At the PBEsol+U level, CrW2Se2S4 (R3m) shows an elastic constant (C11) of 120 GPa, an elastic constant (C12) of 1.2 GPa, an elastic constant (C13) of 4.1 GPa, an elastic constant (C22) of 107 GPa, an elastic constant (C23) of 3.5 GPa and an elastic constant (C33) of 19.0 GPa.